First-principles data

We ran RPBE on r²SCAN+rVV10 geometries on a shorted MIM structure with tantalum-terminated TaN(111) plates and a (100)-oriented P42/nmc ZrO<sub>2</sub> dielectric (film of 8 cation layers held to the polar phase's cell, pseudocubic indexing, 4-fold axis in-plane and aligned with the polar phase's long axis, rock-salt (B1) TaN in-plane strained to the film, abrupt, single domain) (remark: not checked against measurements; an electrode reconstructed; a band edge may be pinned at the Fermi level) and found that its out-of-plane electric field strength in the film is 1.1 MV/cm.